Formula	Symmetry	Case	Method	Remark	²⁹Si Fermi contact term [MHz]	²⁹Si dipolar hyperfine coupling T (A∥ = a$_{iso}$ + 2T) [MHz]
diamond cubic Si	Fd-3m	Ge on Si's site next to Zn on Si's site, charge 0, spin 1, about Cs symmetry, nucleus: Si with 3 Si at 2.33 to 2.35 Å and 1 Zn at 2.44 Å, 3.92 Å from the atom with the most spin, mean of 2 alike	DD-PBE0 on HSE06 geometries	the ground state is unsure; the isotropic part lacks core polarization	-30.3	-12.2
4H-SiC	-	Fe dopant on a Si site ($\mathrm{Fe_{Si}}$), 4H polytype, charge 0, spin 2, on the hexagonal site of Si, about Cs symmetry, nucleus: Si with 4 C at 1.88 to 1.90 Å, 3.07 Å from the atom with the most spin, mean of 2 alike	DD-PBE0 on HSE06 geometries	the isotropic part lacks core polarization	-7.83	-0.46